DFT results

Sc$_2$TaNbAuAg [Cm] (superlattice with a 2 + 2 repeat) was studied in PBE, where its mean Nb–neighbor distance (12 nearest neighbors) equals 3.009 Å and its mean Ta–neighbor distance (12 nearest neighbors) equals 3.000 Å.